Calculated properties

1. NbMnSi (P-62m): PBEsol lattice constant a 6.363 Å, lattice constant c 3.436 Å, density 7.274 g/cm³, mean distance to the nearest neighbour 2.436 Å [observed: a = 6.416, c = 3.553 Å (Fe2P type, 293 K)]